Ag3Cu3Sn2 in Pm, -0.75% uniaxial strain along [010] / DFT-LDA / longest distance from Sn to its first shell of neighbours 3.030 Å / mean transverse strain 0.327 %
K₄CdP₂ in R3̄m, rhombohedral, uniaxially strained by +3% along [0001] / HSE06@PBE / theoretical band gap 1.57 eV